* CoCu3Al6 (space group P3m1), zinc incorporated on the aluminum sublattice (ZnAl) (site 6 of 6), 1 of 18 replaced: hybrid DFT (HSE06) N(E) within ~0.4 eV of E_F 0.159 states/eV per atom
* CmPt2 (space group Fd-3m): DFT (r2SCAN) N(E) within ~0.4 eV of E_F 0.495 states/eV per atom, spin polarization around the Fermi energy 4.58 %, highest spin magnetic moment among all atomic sites 6.596 μ_B
* Ru2Al3 (space group I4/mmm), platinum incorporated on the ruthenium sublattice (PtRu), 1 of 10 replaced: vdW-DF3-opt1 N(E) within ~0.4 eV of E_F 0.244 states/eV per atom
* ZrNb2N3 (space group R32), neutral Nb vacancy (site 1 of 2), 48-atom cell: DFT (r2SCAN) N(E) within ~0.4 eV of E_F 0.354 states/eV per atom
* Ta2WV3C6 (space group C2/m), neutral vacancy on the vanadium sublattice (v_V) (site 1 of 2), 24 atoms/cell: HSEsol N(E) within ~0.4 eV of E_F 0.340 states/eV per atom
* RuRh2Co2Al5 (space group Cm), germanium incorporated on the aluminum sublattice (GeAl) (next to 6 Al, 3 Co, 4 Rh and 1 Ru), 1 of 15 replaced: DFT (r2SCAN) N(E) within ~0.4 eV of E_F 0.247 states/eV per atom
* AuInSSe (space group Cm): hybrid DFT (HSE06) (remark: doubtful: this method may have relaxed the cell to another structure than the given one) N(E) within ~0.4 eV of E_F 0.142 states/eV per atom
* Fe5Co3B8 (space group Pm), neutral vacancy on the boron sublattice (VB) (site 3 of 8), 32 atoms/cell: DFT (PBEsol) N(E) within ~0.4 eV of E_F 0.691 states/eV per atom, spin polarization around the Fermi energy -55.19 %, net spin magnetisation per cell 13.62 μ_B, highest spin magnetic moment among all atomic sites 1.662 μ_B
* BaSbAs2 (space group C2/m): hybrid DFT (HSE06) N(E) within ~0.4 eV of E_F 0.044 states/eV per atom
* Ba2MoCrO6 (space group Fm-3m), aluminum incorporated on the molybdenum sublattice (AlMo), 1 of 4 replaced: DFT (r2SCAN) N(E) within ~0.4 eV of E_F 0.101 states/eV per atom, spin polarization around the Fermi energy -86.31 %, net spin magnetisation per cell 11 μ_B, highest spin magnetic moment among all atomic sites 2.447 μ_B
* Co5Se8 (space group I-4m2), neutral hydrogen at an interstitial site (H_i), 26 atoms/cell: DFT (r2SCAN) N(E) within ~0.4 eV of E_F 0.499 states/eV per atom
* mitrofanovite Pt3Te4 (space group R-3m), iodine incorporated on the tellurium sublattice (ITe) (site 1 of 2), 1 of 16 replaced: DFT (PBEsol) N(E) within ~0.4 eV of E_F 0.345 states/eV per atom
* titanium disulfide (TiS2) (space group P4_2/mnm): DFT (r2SCAN) N(E) within ~0.4 eV of E_F 0.158 states/eV per atom
* Ti2IrRhNi2Al2 (space group P-4m2), neutral antisite titanium on the aluminum sublattice (TiAl), 32 atoms/cell: HISS N(E) within ~0.4 eV of E_F 0.509 states/eV per atom
* Hf4GaN2 (space group P2_1/m), neutral antisite nitrogen on the gallium sublattice (NGa), 28 atoms/cell: DFT (r2SCAN) N(E) within ~0.4 eV of E_F 0.290 states/eV per atom
* TaPd2 (space group Immm), tungsten incorporated on the palladium sublattice (WPd), 1 of 18 replaced: DFT (r2SCAN) N(E) within ~0.4 eV of E_F 0.630 states/eV per atom